Calculated properties

1. calcium copper fluoride CaCuF6 in R-3, rhombohedral, neutral H interstitial, 32-atom cell, from the pure elements: HSE06 hybrid DFT (remark: doubtful: it includes the strain energy of another functional's geometry) ΔEf -4.21 eV
2. intermetallic ScRhNi4 in F-43m, cubic, neutral missing Rh atom, 24-atom cell, from the pure elements: HSE06 hybrid DFT (remark: doubtful: it includes the strain energy of another functional's geometry) ΔEf 1.90 eV
3. InSb2O4Br in P4/mmm, neutral O vacancy, 32-atom cell, from the pure elements: PBEsol+D3(BJ) (remark: doubtful: it includes the strain energy of another functional's geometry) ΔEf 3.96 eV
4. Ca2AlGeAs in P-1, triclinic, neutral missing Al atom, 30-atom cell, from the pure elements: PET-OMAD-S (machine-learned potential) ΔEf 1.57 eV